Simulation summary

r2SCAN meta-GGA run on CrRh2Te4 (space group C2/m), (001) surface, 17.8 Å film finished: calculated E_gap = 0.00 eV
N12 run on Ni2PtCo3 (space group C2/m, no. 12) finished: magnetic moment = 1.08 μB/atom
r2SCAN meta-GGA run on Mo3WTa (space group I4mm, no. 107), vanadium on the W site, 1 of 5 replaced finished: substitutional energy = -0.25 eV
HSE06 hybrid DFT run on Cd4ZnS2Te3 (space group Cm, no. 8) finished: crystallographic density D_x = 5.392 g cm⁻³, average distance from each atom to its closest neighbor = 2.600 Å, lattice constant a = 23.05 Å, b = 4.359 Å, c lattice constant = 6.108 Å, β (conventional cell) = 105.1 °